DFT results

(111) surface of iridium with 25% of its fcc hollows occupied by oxygen in a 2×2 superstructure, surface Ir atom (bonded to 9 Ir, and to P of the adsorbate; 1.1 Å below the adsorbate-free surface's top heavy atom) beside reacted PCl3 (split into Cl2P (on Ir and O) and Cl (on Ir)), adsorption density 0.98 nm⁻² by r2SCAN ΔSCF on r2SCAN+rVV10 geometries (remark: its lab check passed, but had no case like this; other products may be lower) => core-level Ir 4f7/2 binding energy (from the Fermi level, calibrated to one measured line) 60.71 eV, core-level Ir 4f7/2 binding-energy shift (relative to the substrate's own line) -0.10 eV, initial-state part of the Ir 4f7/2 shift (relative to the substrate's own line) -0.31 eV, final-state (screening) part of the Ir 4f7/2 shift (relative to the substrate's own line) 0.21 eV